Q: What does PBEsol on r2SCAN geometries give for a struck As lattice atom in GaAs (gallium arsenide) (space group F4̄3m) (bonded to 4 Ga, 144-atom cell at 0 K, kicked along [0.75 0.4 1], 54° from pointing at a bonded neighbour, on a line that passes 1.3 Å from the As atom 3.8 Å ahead, one trajectory after a recoil of 14.3 eV) (remark: not checked against measurements)?
A: The energy stored in the relaxed damage is 2.29 eV.

Task: estimate the transition-state theory on r2SCAN+rVV10 result for the reaction [C6H17N2Si]* + Ti(NMe2)4 → NMe2* + [C6H17N2Si]Ti(NMe2)3* (Ti(NMe2)4 = tetrakis(dimethylamido)titanium) at a full inhibitor layer of bis(dimethylamino)dimethylsilane (bound by SiMe2(NMe2)2 → SiC6H17N2* + ½ H2; 1.9 per nm²), less one molecule per cell, on clean (0001) facet of Ru (1.57 nm² cell, gas at 10 Pa) (remark: not checked against measurements; from a constrained structure, not a true saddle; the final products' energy is unknown; with estimated vibrations).
Answer: log10 of the net rate per site in s⁻¹, ignoring competing reactions (150 °C) -22.4, log10 of the net rate per site in s⁻¹, ignoring competing reactions (250 °C) -19.4 and log10 of the net rate per site in s⁻¹, ignoring competing reactions (350 °C) -17.4

Q: What does ωB97M-V/SMD//B3LYP-D4 with no outer waters give for the aqueous conversion of [Zr(OH)(H2O)6]³⁺ (pentagonal bipyramidal, singlet) to [Zr(OH)(H2O)7]³⁺ (dodecahedral, singlet) (balanced by liquid water) (remark: not checked against measurements)?
A: The standard Gibbs energy change at 25 °C is -5.1 kJ/mol.

Task: estimate the LC-ωPBE-D3(BJ)/SMD//B3LYP-D4 with no outer waters result for the aqueous conversion of [Sb(OH)(H2O)4]²⁺ (distorted square pyramidal, singlet) to [Sb(OH)(H2O)3]²⁺ (seesaw, singlet) (balanced by liquid water) (remark: not checked against measurements).
Answer: standard Gibbs energy change at 25 °C 4.4 kJ/mol

Task: estimate the HSE06 result for Li interstitial migration in B1 MgO (path: the lowest for long-range travel, charge +1) (remark: not checked against measurements).
Answer: lowest principal value of the saddle's elastic dipole less the ground state's orientation average (positive if it expands the crystal) -6.9 eV, middle principal value of the saddle's elastic dipole less the ground state's orientation average (positive if it expands the crystal) 6.7 eV and highest principal value of the saddle's elastic dipole less the ground state's orientation average (positive if it expands the crystal) 11.9 eV

Task: estimate the r2SCAN with HSE06 band edges result for Co on In's site in InAl7N8 (space group Cm) (an ordered alloy, with the pure elements as reservoirs) (remark: not checked against measurements).
Answer: formation energy with Fermi level in mid gap 0.87 eV and most stable charge with Fermi level in mid gap 0.00 e

Q: What does PBEsol at r2SCAN's lattice give for P on O's site in alpha-Al2O3 (space group R-3c) (charge -1, C2 symmetry)?
A: The mean distance from P to 4 Al neighbours (for the defect's P) is 2.123 Å.

Task: estimate the r2SCAN result for interstitial O in diamond-cubic Ge (space group Fd-3m) (at the measured lattice, charge 0) (remark: such values missed their lab check; one k-point can split like atoms by about 0.3 eV).
Answer: initial-state Ge 2p binding-energy shift from the perfect crystal (one atom 4.5 Å from the defect's centre) 0.04 eV and initial-state Ge 2p binding-energy shift from the perfect crystal (mean over 2 atoms 5.0 Å from the defect's centre) -0.14 eV

Task: estimate the transition-state theory on r2SCAN+rVV10 result for the reaction Mo(CO)6 → MoC6O6(NH2)* (in which the surface's Si-N bond parts, with what it took from the surface in brackets) at a full inhibitor layer of benzenethiol (bound by PhSH + NH2* → C6H5S* + NH3; 3.4 per nm²) on a-Si₃N₄ with 4.3 NH₂/nm² and 4.3 NH/nm² (1.16 nm² cell, gas at 10 Pa) (remark: not checked against measurements; its edge-sharing tetrahedra may be unusually reactive; one patch of a glass that a learned potential made; the slab has a lower form; with estimated vibrations).
Answer: log10 of the net rate per site in s⁻¹, ignoring competing reactions (150 °C) -30.4, log10 of the net rate per site in s⁻¹, ignoring competing reactions (250 °C) -24.7 and log10 of the net rate per site in s⁻¹, ignoring competing reactions (350 °C) -20.8

Task: estimate the PBEsol ΔSCF on r2SCAN+rVV10 geometries result for a Hf atom (bonded to 4 Cl, and to O and F of the surface) of intact adsorbed HfCl4 on fluorinated (001) surface of monoclinic HfO₂ with a bridging F coverage of 7.6 nm⁻² (coverage 0.95 per nm²) (remark: its lab check passed, but had no case like this; one of several forms of this termination; the surface is metastable, as it has a lower form; its calibration, in a metal, may not carry over; less sure for a transition metal in a compound).
Answer: core-level Hf 4f7/2 binding energy (from the vacuum level of the adsorbate-free surface, calibrated to one measured line) 22.60 eV

Q: What does harmonic transition-state theory on r2SCAN+rVV10//rev-vdW-DF2 give for the reaction PtCl2(CO)2* + Si* → PtCl(CO)2* + SiCl* on Si-terminated PtSi(011) (axes b < a < c) (remark: the same calculation in rev-vdW-DF2 missed its lab check on barriers; a bond is so stretched that an adsorbate may be little more than its pieces; the saddle has no imaginary mode on a rigid slab)?
A: The log10 of the backward rate constant in s⁻¹ (300 °C, per site at unit coverages) is 2.1.

Q: What does binary-encounter-Bethe (BEB) theory on Hartree-Fock orbitals with an ωB97M-V threshold give for gaseous AlH(OSiMe3) (name: hydrido(trimethylsiloxo)aluminium) (remark: not checked against measurements)?
A: The peak total electron-impact ionization cross section is 16.4 Å² and the electron energy at the peak of the ionization cross section is 70 eV.

Task: estimate the a mean-field microkinetic model on r2SCAN+rVV10//rev-vdW-DF2 (worse than guessing on published processes) result for thermal ALD of molybdenum on Mo(110) with MoCl₄ as the precursor and 1,3-cyclohexadiene as the co-reactant (doses: 10 Pa for 2 s then 100 Pa for 10 s, with 5 s purges, chd: 1,3-cyclohexadiene) (remark: this model missed its lab check; no growth of Mo, with solid MoCl2 favoured; that may be false, as this functional puts deposition too far uphill).
Answer: net Mo growth per cycle (400 °C) 0.00 atoms/nm²

Task: estimate the r2SCAN ΔSCF on HSE06 geometries result for a Si atom (bonded to 4 O at 1.61 to 1.63 Å; 4.8 Å into the amorphous SiO2 from the interface) in a stack of SiO₂ layer on the 4H-SiC(112̄0) surface (remark: atoms' shifts narrowly missed their lab check; one small model of the interface; the frozen core made Si's shifts 12% too large in test molecules; includes this model's interface dipole).
Answer: core-level Si 2p binding-energy shift (relative to the mean line inside the 4H-SiC) 2.49 eV

Task: estimate the r2SCAN+rVV10 result for H2S adsorbed on bare monoclinic WO3(001) (coverage 0.92 per nm², intact).
Answer: net Bader charge on the adsorbate 0.13 e and vacuum level shift on adsorption -0.33 eV

Task: estimate the r2SCAN result for an O atom (bonded to 1 In, 1 Ga and 1 Zn; 3.85 Å from the defect) at interstitial H (charge -1; as a hydroxyl; nearest metals Zn at 2.5 Å, In at 2.5 Å, In at 2.5 Å, In at 2.7 Å and Zn at 2.9 Å) in amorphous In-Ga-Zn-O (In:Ga:Zn = 4:2:3) (remark: not checked against measurements; a learned potential made the glass; it may ionize in a larger cell; metals trap two of the electrons, and in HSE06 such forms are almost never as stable as charge +1; without the cell's charged background, about 0.2 eV higher per unit of positive charge; with the core hole its sign may differ).
Answer: initial-state O 1s binding-energy shift (relative to its element's mean in the defect-free film) -0.16 eV and initial-state O 1s binding-energy shift (relative to the same atom without the defect) 0.11 eV